Simulation summary

Crystal & Space group & Theory & E_f [eV atom⁻¹] \\
\hline
nickel aluminum germanide (NiAlGe₂) & P3m1 & DFT-r2SCAN & -0.32 \\